Calculated properties

DFT (r2SCAN) gives a stack of nitrided SiO2 on Si(110) (interface no. 1) (remark: one small model of the interface; the same calculation in HSE06 missed its lab check) a valence band offset, E_VBM(Si) − E_VBM(a-SiO₂) of 2.91 eV and a conduction band offset (CBO) of amorphous SiO₂ relative to Si, positive if the amorphous SiO₂ CBM is higher of 2.70 eV.